Task: estimate the binary-encounter-Bethe (BEB) theory on G0W0 levels//ωB97X-D3(BJ) result for gaseous Zr(OtBu)2 (name: bis(tert-butoxo)zirconium) (remark: not checked against measurements; spin-contaminated).
Answer: total electron-impact ionization cross section at 8 eV 1.42 Å², total electron-impact ionization cross section at 10 eV 2.48 Å², total electron-impact ionization cross section at 12 eV 3.78 Å², total electron-impact ionization cross section at 15 eV 6.96 Å², total electron-impact ionization cross section at 20 eV 14.0 Å² and total electron-impact ionization cross section at 30 eV 23.8 Å²